La2RhPd3As4 in P-4m2 was studied in DFT-r2SCAN, where its formation energy per atom equals -0.99 eV atom⁻¹. Within DFT-r2SCAN, protactinium neptunium zirconium nitride (PaNpZr2N4) in No. 10 is found to have a formation energy per atom of -1.84 eV atom⁻¹. Within r2SCAN+U, potassium copper cadmium fluoride (K4Cu3CdF12) in No. 229 is found to have a formation energy per atom of -2.46 eV atom⁻¹. ZrInBi intermetallic in No. 139 was studied in r2SCAN+rVV10, where its formation energy per atom equals -0.31 eV atom⁻¹.